HSE06 hybrid DFT run on Ru8V5TaSc2 (space group I4/mmm, tetragonal) (remark: doubtful: it includes the strain energy of another functional's geometry) finished: excess enthalpy over a mechanical mixture of P4/mmm ScV3Ru4 and P4/mmm ScTa3Ru4 = 6.907 meV/atom